First-principles data

Mobile electrons in zinc-blende BeTe was studied in HSE06 + SOC, where its Seebeck coefficient at 300 K (doping 1e+18 per cm³) equals -492 μV/K, its Seebeck coefficient at 300 K (doping 1e+19 per cm³) equals -296 μV/K, its Seebeck coefficient at 300 K (doping 1e+20 per cm³) equals -122 μV/K and its Seebeck coefficient at 300 K (doping 1e+21 per cm³) equals -34 μV/K.
tetragonal AgCd2AlTe4 (silver cadmium aluminum telluride) in I-42m was studied in r2SCAN+rVV10 and r2SCAN, where its largest shear thickness coupling k2 equals 1.1 %, its largest clamped film e31f equals 0.15 C/m² and its largest harvesting figure equals 0.3 GPa.